Computed values

ordered PbHgSe0.5Te1.5 (space group R-3m, rhombohedral) by MS1 (remark: doubtful: it includes the strain energy of another functional's geometry) → E_form -0.2 eV/atom
MgHf2C (space group P63/mmc) by HSE06 (remark: doubtful: it includes the strain energy of another functional's geometry) → E_form -0.5 eV/atom
AlNi (space group C2/m, monoclinic) by r2SCAN → E_form -0.6 eV/atom [lab value: AlNi (Pm-3m): formation enthalpy = -118 kJ/mol (ordered)]
ZnMnHg2S2Se2 (space group Cm, monoclinic) by PET-OMat-S (machine-learned potential) (remark: not the ground state) → E_form -0.4 eV/atom
Zr2TiN3 (space group Immm) by PBEsol → E_form -1.9 eV/atom
Hg7BeSSe7 (space group P3m1, trigonal) by r2SCAN → E_form -0.3 eV/atom
BeCaSi2As4 (space group I-4, tetragonal) by r2SCAN → E_form -0.3 eV/atom
C5Ge2Si3 (space group Imm2) by SG4 (remark: doubtful: it includes the strain energy of another functional's geometry) → E_form 0.6 eV/atom
Y2AlGaO4S2 (space group I4mm) by WC → E_form -2.8 eV/atom
SrInN (space group P4/nmm) by TM → E_form -0.5 eV/atom
ordered HfSi0.5Ge0.5O4 (space group I-4m2, tetragonal) by r2SCAN+D3(BJ) → E_form -3.2 eV/atom
ordered MgIn1.5Al0.5O4 (space group R-3m, rhombohedral) by r2SCAN → E_form -2.4 eV/atom
Pb2SnIn3Sb3 (space group R3, rhombohedral) by LDA (remark: doubtful: it includes the strain energy of another functional's geometry) → E_form 0.0 eV/atom
Ga4Na (space group I4/mmm, tetragonal) by HSE06 → E_form -0.2 eV/atom
CdGaAsS (space group R3m) by HSE06 → E_form -0.6 eV/atom
ZrLa2MgO6 (space group R3, rhombohedral) by SevenNet-l3i5 (machine-learned potential) → E_form -3.3 eV/atom